Computed values

With r2SCAN meta-GGA, we obtain for the (110) surface of RuOsTe4 in P2/m (9.6 Å film) an ionization potential (IP) of 4.65 eV. Calculations on a (100) surface slab of KGeF3 (about 14 Å thick (on the ordered crystal's own axes), with Cs for the outermost K) with r2SCAN meta-GGA yield an ionization potential (IP) of 4.54 eV. With HSE06 hybrid DFT, we obtain for the (110) face of ZrPbO4 in I41/a (3.7 Å film) an ionization potential (IP) of 7.62 eV. With r2SCAN+D3(BJ)-ATM, we obtain for the (11-20) face of CsPdO6I in P312 (10.3 Å film) an ionization potential (IP) of 6.21 eV. With vdW-DF-C09, we obtain for the (100) face of Pb3SSe2 in P21/m (14.8 Å film) an ionization potential (IP) of 4.74 eV. With HISS, we obtain for the (110) surface of Cd2SSe in I-42d (6.3 Å film) an ionization potential (IP) of 6.61 eV. Calculations on the (110) face of MgCuP in F-43m (6.1 Å film) with DFT-LDA yield an ionization potential (IP) of 4.16 eV. Calculations on the (010) face of CsPbAs in R3m (19.6 Å film) with HISS yield an ionization potential (IP) of 2.97 eV. Calculations on a sheet of HfSeHBr with WC (remark: doubtful) yield an ionization potential (IP) of 6.10 eV. With DFT-LDA, we obtain for the (11-20) face of SrZnO2 in R-3m (3.8 Å film) an ionization potential (IP) of 5.70 eV. Calculations on the (11-20) face of Mg2Zn3S3Te2 in R3m (6.1 Å film) with HSE06 hybrid DFT yield an ionization potential (IP) of 6.14 eV. With HSE06 hybrid DFT, we obtain for the (100) surface of FrCuO in Cmcm (9.1 Å film) an ionization potential (IP) of 3.08 eV. Calculations on the (001) face of MnTiF6 in Fm-3m (4.0 Å film) with HSE06 hybrid DFT yield an ionization potential (IP) of 8.65 eV. Calculations on the (11-20) face of ordered Mg0.5Hg0.5I in R-3m (6.1 Å film) with HSE06 hybrid DFT yield an ionization potential (IP) of 6.37 eV. With PBE0@PBE, we obtain for an atomically thin sheet of InSe an ionization potential (IP) of 6.74 eV. Calculations on the (110) surface of GaGe2Sb in I-42d (4.2 Å film) with DFT-LDA yield an ionization potential (IP) of 4.69 eV.